TiCoBi in F-43m
functional: DFT (r2SCAN)
density: 9.77 g/cm³
cohesive energy: 4.17 eV/atom